Task: estimate the PBEsol on HSE06 geometries result for the model's only Al atom bonded to three N and one H in the Al0.25Ga0.75N in a stack of Si3N4/Al0.25Ga0.75N structure with polar interfaces (remark: atoms' shifts narrowly missed their lab check; one small model of the interface; the frozen core made Al's shifts 12% off in test molecules).
Answer: initial-state Al 2p binding-energy shift (relative to the mean line inside the Al0.25Ga0.75N) -0.23 eV